| Formula | Symmetry | System | Functional | Remark | Result |
|---|---|---|---|---|---|
| HF-modified a-HfO₂ (15.1 HF per nm² added to the bare surface) | - | recoil ejection of HfF3 from the surface, kick along the outward normal to the group HfF3 as a whole, which has 3 Hf-F bonds to the surface and whose Hf lies 1.54 Å below the highest atom, 1.19 nm² cell at 0 K | r2SCAN molecular dynamics | not checked against measurements; it probably comes clear as an ion, and the cost of making it neutral is counted; may be off, as the trajectory didn't conserve energy well; a learned potential made the glass | outward kinetic energy left to the HfF5 once it has escaped (estimated after a recoil of 14.88 eV) 0.44 eV |
| the reaction AlH(CH3)2* → AlH(CH3)* + CH3* on Al-terminated RuAl(100) precovered with 1.9 PF3 per nm² | - | 1.07 nm² cell | harmonic transition-state theory on rev-vdW-DF2 | this method missed its lab check on clean surfaces' barriers; it may split as it lands | log10 of the forward rate constant in s⁻¹ (200 °C) 5.0; log10 of the forward rate constant in s⁻¹ (300 °C) 6.5; log10 of the forward rate constant in s⁻¹ (400 °C) 7.5 |
| Ge_Ta substitutional defect in amorphous TaC | - | mean over sites | RPBE on r2SCAN geometries | not checked against measurements; a learned potential made the glass; some hops differ from the host atom's; only 2 sites gave a value; sites were chosen for an easy hop of the host's atom | binding energy to a neighbouring Ta vacancy (positive if they attract) 0.25 eV; activation energy of the vacancy hop relative to Ta's own (barrier difference less binding) -1.47 eV |
| zinc-blende GaAs | - | S_{As}–Vac_{As}, net spin 0 μB at charge 0 and 1 μB at charge -1 | HSE06 | the same atoms are lower as another defect; it has rearranged away from the named sites | mass-weighted displacement ΔQ between the charge states (0/-1) 15.59 amu^½ Å; largest displacement of an atom between the charge states (0/-1) 1.51 Å |
| Mg/Ta(110), single adatom at a close-packed step | - | - | r2SCAN+rVV10 | this method missed its lab check on metal adatoms; the slab's magnetism may be an artefact | adsorption energy at the step's foot, from the free atom (negative if bound) -2.727 eV |
| the reaction HI* → H* + I* on Mo(110) precovered with 2.7 CH2CHCH2 per nm² | - | 1.12 nm² cell | r2SCAN+rVV10//rev-vdW-DF2 | the same calculation in rev-vdW-DF2 missed its lab check on clean surfaces' barriers; any barrier to entering the layer is left out | energy of the transition state relative to the gas-phase reactant -0.50 eV |
| (0001)-oriented wurtzite Al₀.₆₇Sc₀.₃₃N between shorted (110)-oriented tungsten electrodes | - | 8 cation planes thick, ordered alloy with zigzag chains of the rarer cation, bcc W strained to fit the film, abrupt single-domain model, with 1/3 N added for each outermost cation at its top interface, at the bottom electrode | RPBE on r2SCAN+rVV10 geometries | the same calculation in r2SCAN+rVV10 missed its lab check; includes any change in the interface's bonding | change in the electron barrier on polarization switching (pointing away from the electrode minus toward it) -0.50 eV |
| Cu | Fm3̄m | Cu interstitial at the 60° 1/2⟨110⟩ dislocation, Burgers vector 1/2⟨110⟩, line along ⟨110⟩, glide plane (111), one defect per 7.6 Å of line | RPBE on PBEsol geometries | the same calculation in r2SCAN missed its lab check; may not be converged with the cell's size | binding energy to the dislocation (positive if they attract) 1.67 eV |
| the reaction HCOOH* → CHOH* + O* on Ir(111) precovered with 3.1 acac per nm² | - | 1.61 nm² cell, acac: acetylacetonate | harmonic transition-state theory on rev-vdW-DF2 | this method missed its lab check on clean surfaces' barriers; the layer has a lower arrangement that the search missed; counts from the reactant's rearranged layer; the top may be too high, as its layer is in a higher form than the reactant's; the search may have missed a lower arrangement of the layer | log10 of the reaction probability per collision from the gas (300 °C, if the layer doesn't block it) -15.0 |
| rhombohedral YOF | R3̄m | yttrium-site vanadium, in the growth that favours it most, with chemical potentials relative to the elements of -0.57 eV for V and -3.81 eV for Y | r2SCAN with HSE06 band edges | not checked against measurements | formation energy with Fermi level in mid gap 1.26 eV |
| interstitial Ga near the a-SiO₂/a-InGaZnO₄ interface (model 2) | - | 2.3 Å into the amorphous SiO2 from interface 2, bonded to 4 O at charge +3, bonded to 1 O at charge +1, Fermi level at the VBM of amorphous InGaZnO4, against α-Ga | HISS | one site in one model; not converged with the cell's size; its depth differs with its charge; a hybrid's energy for a metal is a doubtful reference; not checked against measurements | formation energy (charge +3) -8.23 eV |
| amorphous gallium zinc oxide with an atomic Ga:Zn ratio of 1:5 | - | O atom (bonded to 4 Zn; 3.52 Å from the defect) at interstitial H (charge -1; as H on metal; nearest metals Zn at 1.6 Å, Zn at 1.8 Å, Zn at 3.0 Å, Zn at 3.0 Å and Zn at 3.2 Å) | r2SCAN | such values missed their lab check; a learned potential made the glass; usually not the lowest form at this charge | quadrupole coupling C_Q of ¹⁷O 3.03 MHz; field-gradient asymmetry η 0.36 |
| amorphous indium gallium oxide with an atomic In:Ga ratio of 1:2 | - | Ga atom (bonded to 5 O; 3.36 Å from the defect) at an O vacancy (charge +2; the missing O was bonded to 2 In and 1 Ga; nearest metals Ga at 2.0 Å, In at 2.1 Å, In at 2.5 Å, In at 3.0 Å and In at 3.2 Å) | LAK on r2SCAN geometries | such values missed their lab check; a learned potential made the glass | quadrupole coupling C_Q of ⁷¹Ga 25.3 MHz |
| second transition state in the aqueous cleavage of the Si-H bond of Si(SiH3)(OH)2-H (a cluster model of silicon) by F⁻ with NH4⁺ | - | 3 further explicit waters, etchant at 1 mol/L, its parts already together, associative path; at this point: Si-H breaks and H transfer | ωB97M-V/SMD//B3LYP-D4 | - | Si-H Wiberg bond order (bond to the leaving group) 0.25; intrinsic atomic orbital charge on the central Si 1.48 e; intrinsic atomic orbital charge on the leaving H -0.31 e |
| amorphous In-Ga oxide (In:Ga = 1:5) | - | O atom (bonded to 3 Ga; 2.83 Å from the defect) at an O vacancy with one H 2.8 Å away (charge -1; as H on metal; the missing O was bonded to 3 Ga; the metals nearest to the vacant site are Ga at 1.5 Å, Ga at 1.7 Å, Ga at 2.2 Å, Ga at 3.2 Å and Ga at 3.3 Å) | HSE06 on r2SCAN geometries | such values missed their lab check; a learned potential made the glass; metals trap two of the electrons, and in HSE06 such forms are almost never as stable as charge +1 | quadrupole coupling C_Q of ¹⁷O 5.43 MHz |
| transition state of the gas-phase protolysis Ru(C2H5)Cp(CO)2 + CH3OH → Ru(CH3O)Cp(CO)2 + C2H6 | - | singlet path, step 2 of 2 | ωB97X-D3(BJ) | - | magnitude of the imaginary frequency 66 cm-1; C-O distance (additional bond between the two reactants) 1.41 Å; C-O Mayer bond order (additional bond between the two reactants) 0.76; total Hirshfeld charge on the first reactant's atoms -0.03 e |
| aniline adsorbed on bare zinc-blende ZnS(110) | - | coverage 0.82 per nm², intact | rev-vdW-DF2//r2SCAN+rVV10 | the same calculation in r2SCAN+rVV10 missed its lab check | adsorption energy (negative if bound) -1.15 eV |
| amorphous indium zinc oxide with an atomic In:Zn ratio of 1:2 | - | Zn atom (bonded to 4 O; 2.46 Å from the defect) at an O vacancy holding one H (charge +1; as H on metal; the missing O was bonded to 4 Zn; nearest metals Zn at 1.9 Å, Zn at 1.9 Å, Zn at 2.0 Å, Zn at 2.5 Å and Zn at 3.5 Å) | r2SCAN | such values missed their lab check; a learned potential made the glass | quadrupole coupling C_Q of ⁶⁷Zn -18.1 MHz; field-gradient asymmetry η 0.71 |
| a-InGaZnO (In:Ga:Zn = 1:1:2) | - | O atom (bonded to 1 In, 1 Ga and 2 Zn; 2.50 Å from the defect) at an O vacancy holding two H (charge 0; as two H on metals; the missing O was bonded to 1 In, 1 Ga and 2 Zn; nearest metals In at 2.1 Å, Zn at 2.1 Å, Zn at 2.1 Å, Ga at 2.5 Å and Zn at 3.4 Å) | r2SCAN | such values missed their lab check; a learned potential made the glass | quadrupole coupling C_Q of ¹⁷O -2.76 MHz; field-gradient asymmetry η 0.79 |
| bilayer of GaSe-type In2SSe (S-In-In-Se from the bottom) on GaSe-type In2SSe (Se-In-In-S from the bottom) midway between AbbA BaaB and AbbA CbbC stacking | - | sites lettered from the bottom, anions in capitals | rev-vdW-DF2 | not checked against measurements; sensitive to the choice of valence shells | energy relative to AbbA BaaB stacking 19.98 meV per unit cell; interlayer spacing between the facing atomic planes 3.052 Å |
| LaF3(0001) | - | ligand transfer F* + TiCl4 → Cl* + TiFCl3, which hands Cl to a top La atom (originally bonded to 9 F; already with 1 Cl in place of as many F), 1.33 nm² cell | r2SCAN+rVV10 | not checked against measurements; other bonds change too | adsorption energy before reaction (negative if bound) -1.28 eV; reaction energy (from the separated reactants to the separated products) -0.35 eV; reaction energy (from the separated reactants to the adsorbed products, before desorption) -1.61 eV; desorption energy of the gaseous product 1.26 eV |
| the reaction Ru(CH2CHCHCH2)(CO)3(g) + 4 HCHO(g) → Ru(s) + 2 C2H2(g) + 7 CO(g) + 5 H2(g) | - | - | CCSD(T) with measured sublimation enthalpies | - | reaction enthalpy at 298 K 5.32 eV |
| ZrN(100) surface carrying 4.8 adsorbed fluorine atoms per nm², with no adsorbates beforehand | - | removal of one surface atom as ZrF4(g), 0.84 nm² cell | RPBE//r2SCAN+rVV10 | not checked against measurements; an upper bound | removal energy (at the easiest site found, with any ligands taken from the surface) 3.86 eV |
| the aqueous cleavage of the Si-Si bond of SiH(NH2)2-SiH3 (a cluster model of silicon-rich nitride) by HF | - | 3 further explicit waters, etchant at 1 mol/L, associative path | ωB97M-V/SMD//B3LYP-D4 | this method missed its lab check | Gibbs energy of the reactant complex relative to the separated reactants (25 °C) 6.5 kJ/mol; Gibbs energy of the first transition state relative to the separated reactants (Si-F forms, 25 °C) 8.0 kJ/mol; Gibbs energy of the first intermediate relative to the separated reactants (adduct, 25 °C) -43.7 kJ/mol; Gibbs energy of the second intermediate relative to the separated reactants (adduct, 25 °C) 9.2 kJ/mol; Gibbs energy of the third transition state relative to the separated reactants (Si-O forms, 25 °C) 17.0 kJ/mol; Gibbs energy of the third intermediate relative to the separated reactants (adduct, 25 °C) -65.4 kJ/mol |